Within r2SCAN+rVV10, t-phase HfO₂ (space group P42/nmc) with 3.12 cation% Mg and 6.25 cation% Ta (relaxed lattice parameters and positions (zero stress), one Hf₂₉Ta₂MgO₆₄ SQS, no configurational averaging) (remark: the tetragonal cell is distorted, and is tetragonal only on average; the cell is held, and may deform if free) is found to have an effective polar phonon wavenumber of 134 cm⁻¹.